Calculations on a Pca2_1 Hf₀.₅Zr₀.₅O₂ (111) slab in vacuum (6 cation layers) (polar axis c, Hf and Zr in alternate planes, with 1 × (OH⁻ added on the positive face and H⁺ added on the negative face) per 45 Å² cell) with r2SCAN+rVV10 (remark: not checked against measurements) yield a surface energy (mean of both faces, relative to the crystal and free H2O at 0 K) of 1.23 J/m2, an energy relative to the bulk monoclinic (P21/c) phase and free H2O at 0 K of 328.0 meV per cation, an energy of the crystal that it was cut from relative to the bulk monoclinic (P21/c) phase of 38.7 meV per cation and an energy change from the bare film (per pair of charges put on the faces, taking up H2O, negative if favorable) of -2.656 eV.
Calculations on a free-standing (110) film of 7 cation layers cut from tetragonal (P42/nmc) ZrO2 (indexed on a 3.6 × 3.6 × 5.2 Å cell, bare) with one-shot HSE06 on r2SCAN+rVV10 orbitals and geometries (remark: not checked against measurements; it may have no barrier to the lower form; only metastable) yield a surface energy (mean of both faces) of 1.73 J/m2 and an energy relative to the bulk monoclinic (P21/c) phase of 505.3 meV per cation.
Calculations on the 6-cation-layer brookite TiO₂(100) slab in vacuum (indexed on a 9.2 × 5.4 × 5.1 Å cell, with 3 HF taken up on each face per 28 Å² cell) with PBEsol on r2SCAN+rVV10 geometries (remark: not checked against measurements) yield a surface energy (mean of both faces, relative to the crystal and free HF at 0 K) of -1.12 J/m2 and an energy change from the bare film (per HF taken up, negative if favorable) of -1.232 eV.
Calculations on a free-standing (010) film of 10 cation layers cut from β (C2/m) Ga2O3 (indexed on a 12.2 × 3.0 × 5.8 Å cell, bare) with PBEsol on r2SCAN+rVV10 geometries (remark: not checked against measurements) yield a surface energy (mean of both faces) of 1.36 J/m2, an energy relative to the bulk β (C2/m) phase of 293.8 meV per cation and a magnitude of the difference between its faces' vacuum levels of 0.00 eV.
Calculations on the (111) surface of CuAl (C2/m, #12) (outer planes as cut: Cu2/Al/Al/Cu at depths of 0.0/0.3/0.4/1.1 Å, axes: 12.1 × 4.1 × 6.9 Å) with optB88-vdW//rev-vdW-DF2 (remark: not checked against measurements) yield a surface energy (at mid-range chemical potentials) of 1.66 J/m2.
Calculations on an isolated slab of 4 cation layers cleaved from bulk rutile SnO₂ (P42/mnm) along the (110) plane (2×1 cell, with 2 × (O replaced by NH) on each face per 43 Å² cell) with r2SCAN+rVV10 (remark: not checked against measurements) yield a surface energy (mean of both faces, relative to the crystal and free NH3 and H2O at 0 K) of 1.70 J/m2, an energy relative to the bulk rutile (P42/mnm) phase and free NH3 and H2O at 0 K of 568.5 meV per cation and an energy change from the bare film (per O replaced by NH, taking up NH3 and giving off H2O, negative if favorable) of 0.241 eV.
With r2SCAN on r2SCAN+rVV10 geometries, we obtain for a Pca2_1 HfO₂ (100) slab in vacuum (6 cation layers) (polar axis c, with 2 × (O replaced by 2 F) on each face per 25 Å² cell) (remark: not checked against measurements) a surface energy (mean of both faces, relative to the crystal and free HF and H2O at 0 K) of -1.24 J/m2, an energy relative to the bulk monoclinic (P21/c) phase and free HF and H2O at 0 K of -262.8 meV per cation, an energy of the crystal that it was cut from relative to the bulk monoclinic (P21/c) phase of 61.7 meV per cation, an energy change from the bare film (per O replaced by 2 F, taking up HF and giving off H2O, negative if favorable) of -2.315 eV and a magnitude of the difference between its faces' vacuum levels of 0.00 eV.
Calculations on a free-standing (001) film of 3 cation layers cut from θ (C2/m) Al2O3 (indexed on a 11.8 × 2.9 × 5.6 Å cell, bare) with one-shot HSE06 on r2SCAN+rVV10 orbitals and geometries (remark: not checked against measurements) yield a surface energy (mean of both faces) of 1.92 J/m2, an energy relative to the bulk α (corundum, R-3c) phase of 726.8 meV per cation and an energy of the crystal that it was cut from relative to the bulk α (corundum, R-3c) phase of 45.1 meV per cation.
Calculations on a (0001) slab in vacuum with 6 cation layers cleaved from bulk wurtzite GaN (space group P6_3mc) (2×2 cell, with 3 × (OH⁻ added on the positive face and H⁺ added on the negative face) per 35 Å² cell) with one-shot HSE06 on r2SCAN+rVV10 orbitals and geometries (remark: not checked against measurements) yield a surface energy (mean of both faces, relative to the crystal and free H2O at 0 K) of 0.23 J/m2 and an energy relative to the bulk wurtzite (P63mc) phase and free H2O at 0 K of 42.4 meV per cation.
When Cu (Fm-3m) is measured, the mean surface energy is 1.65 J/m² (solid-vapor). Calculations on the (401) surface of copper (Cu) (Fm3̄m, #225) (unreconstructed, vicinal to (100)) with GGA-PBEsol (remark: not checked against measurements) yield a surface energy of 1.93 J/m2.